orthorhombic rubidium telluride (Rb2Te3) (space group Pnma) | r2SCAN+rVV10 | mass per unit volume: 4.60 g/cm3 | ΔE vs. competing phases: -22 meV atom⁻¹ | cohesive energy per atom: 2.71 eV per atom
rhombohedral potassium nickel bismuth sulfide (KNi3BiS2) (space group R-3m) | r2SCAN | mass per unit volume: 5.97 g/cm3 | ΔE vs. competing phases: 225 meV atom⁻¹ | cohesive energy per atom: 3.63 eV per atom | DOS at the Fermi level: 0.34 per eV per atom
monoclinic sodium ruthenium tantalum oxide (Na2RuTaO6) (space group P21/c) | HSE06 | highest magnetic moment on any atom: 1.56 μ_B | net magnetization: 0.00 T | lowest energy among non-FM spin configurations, referenced to FM: -91 meV per magnetic atom
monoclinic manganese oxide (Mn9O10) (space group Cm) | r2SCAN+U | atomic volume: 12.6 Å³/atom
monoclinic Cs2GeTe3 (space group C2/m) | r2SCAN+rVV10 | mass per unit volume: 4.32 g/cm3 | ΔE vs. competing phases: 58 meV atom⁻¹ | cohesive energy per atom: 2.95 eV per atom
Rb4Si2Se3S3 (space group Cm) | r2SCAN+rVV10 | net magnetization: 0.00 μB per atom
alpha-BiI (space group C2/m), gap: HSE06, wavelength: 589, thickness: 500 | r2SCAN+D4 with independent particles and HSE06's gap, where absorption reaches 1 per μm | photon energy at which the absorption coefficient reaches 1 μm⁻¹: 1.33 eV
tetragonal chromium titanium osmium oxide (CrTiOsO6) (space group P42nm) | r2SCAN+U | highest magnetic moment on any atom: 2.32 μ_B | net magnetization: 0.00 T | lowest energy among non-FM spin configurations, referenced to FM: -79.3 meV per magnetic atom